Calculated properties

| compound | symmetry | case | functional | remark | result |
|---|---|---|---|---|---|
| near-interface H interstitial in Al2O3/Si(001) | - | 0.2 Å into the Si from interface 2, the lower (001) face of Si against Al2O3, bonded to 1 O at charge +1, bonded to 1 Si at charge -1, Fermi level at the VBM of Si, against H2 molecules | HSE06 | one site in one model; not checked against measurements | defect formation energy in charge state +1 0.27 eV; defect formation energy in charge state 0 1.22 eV; defect formation energy in charge state -1 1.60 eV |
| hydroxylated α-cristobalite SiO2(101) with 4.9 single silanols per nm² | - | reaction O-HfCl3* + NH3 → O-HfCl2(NH2)* + HCl (co-reactant's ligand exchange; following O-H* + HfCl4 → O-HfCl3* + HCl; the grafted Hf is bonded to one O and one OH of the surface), 1.63 nm² cell | r2SCAN+rVV10 | - | d_Hf-N (new bond, final state) 2.04 angstrom |
| uncovered (111) face of aluminum | - | Zr atom (bonded to 4 Cl, and to 4 Al of the surface) of intact adsorbed ZrCl4, coverage 0.91 per nm² | r2SCAN ΔSCF on r2SCAN+rVV10 geometries | not checked against measurements; less sure for a transition metal in a compound | Zr 3d5/2 binding energy shift relative to Zr bonded to 4 Cl in gas-phase ZrCl4, with the work function of the adsorbate-free surface added -4.93 eV; Zr 3d5/2 binding-energy shift excluding final-state relaxation, with the pre-adsorption surface work function added (reference: Zr bonded to 4 Cl in gas-phase ZrCl4) -1.48 eV; screening contribution to the Zr 3d5/2 binding energy shift with respect to Zr bound to 4 Cl in gaseous ZrCl4, with the work function of the adsorbate-free surface added -3.45 eV |
| IrO2 | No. 136 | ruthenium diffusing by the vacancy mechanism, on Ir's site, paired with a vacancy of Ir | r2SCAN | - | net Bader charge of the Ru atom in the transition state 1.95 e; μ(Ru) at the transition state 0.26 μ_B; relaxation volume at the saddle point 3.3 Å³; nearest ruthenium-oxygen distance at the transition state 1.79 angstrom |
| isolated neutral In–Ba atom pair | - | lowest electronic state found, relative to the separate atoms | scalar-relativistic r2SCAN | not checked against measurements | E_int at R = 2.4 Å 1.094 eV; E_int at R = 2.6 Å -0.242 eV; E_int at R = 2.8 Å -0.917 eV |
| clean Mo(110) single-crystal surface | - | ordered monolayer of the phosphonic acid C6H6F9O3P (R-PO(OH)2 → RPO3H* + ½ H2, R = 1H,1H,2H,2H-perfluorohexyl) | r2SCAN+rVV10 on rev-vdW-DF2 geometries | not checked against measurements; a small difference, which magnifies errors | reaction energy per additional molecule as coverage goes from 2.38 to 2.86 nm⁻² (negative if favourable) -3.3 eV; reaction energy per additional molecule as coverage goes from 2.86 to 3.58 nm⁻² (negative if favourable) -3.3 eV |
| dissociation of adsorbed SiHBr3 into adsorbed SiHBr2 and adsorbed Br on the Si-terminated (021) surface of C49-TiSi2 (indexed with a < c < b) | - | - | RPBE//rev-vdW-DF2 | the saddle is mainly another motion than the bond's breaking; further bonds break past the saddle; the reactant is unbound in this method, so this means little | activation energy (Ea) relative to the adsorbed reactant state 0.49 eV |
| polar Pca2₁ HfO2 containing Ba on 3.12% of cation sites together with compensating O-site vacancies on 1.56% of O sites | - | stress-free, one quasi-random Hf31BaO63 cell, uniform polarization reversal with the polar and spacer layers swapping roles | r2SCAN | not checked against measurements | reaction energy of polarization switching, E_final − E_initial, without dopant rearrangement 26.8 meV per formula unit; switched charge density along c divided by two (Ps) 47.1 μC/cm2 |